{"compound": "Zr5Te4", "space_group": "I4/m", "system": "(001) plane strained biaxially by -3%", "method": "r2SCAN", "N(E) within ~0.2 eV of EF [states/eV per atom]": 0.541, "E_strained − E_unstrained [meV/atom]": 20.84, "half-trace of the in-plane stress tensor (compression negative) [GPa]": -4.485}
{"compound": "TiNb5C3N3", "space_group": "P3m1", "method": "EV93", "N(E) within ~0.4 eV of EF [states/eV per atom]": 0.532, "spin polarization ratio near the Fermi energy [%]": 8.70, "largest local magnetic moment (spin contribution) [μ_B]": 0.431}
{"compound": "ZnFeMnW", "space_group": "F-43m", "method": "r2SCAN", "remark": "doubtful", "ΔEf [eV/atom]": 0.17}
{"compound": "4H-SiC", "space_group": "P6_3mc", "method": "PBEsol", "average electron effective mass [m0]": 0.35, "observed": "electron mass 0.36 m_e (4H, 300 K)"}